Calculated properties

ScPO4 (scandium(III) phosphate) in Cmcm, orthorhombic
functional: GAM
bulk modulus K: 92 GPa

ZnGeSe in P3m1
functional: DFT-PBEsol
bulk modulus K: 64 GPa

ordered Mg0.5Zn0.5Sc in P4mm, tetragonal
functional: PET-OMAD-S (machine-learned potential)
bulk modulus K: 51 GPa

YAgS2 in P-421m
functional: DFT-r2SCAN
bulk modulus K: 71 GPa

MgTiTa in P4/nmm, tetragonal
functional: DFT-PBEsol
bulk modulus K: 82 GPa

LaScAl4 in F-43m, cubic
functional: SevenNet-0 (machine-learned potential)
bulk modulus K: 78 GPa

KLi2ScSb2 in C2/m, monoclinic
functional: DFT-PBEsol
bulk modulus K: 29 GPa

Zn4SeTe2S in Cm, monoclinic
functional: Stillinger-Weber (force field)
bulk modulus K: 83 GPa